DFT results

Q: What does r2SCAN+rVV10 with HSE06 band edges give for Cu2WS4 on MoSi2N4?
A: The CBO (top layer − the bottom layer) is -0.314 eV.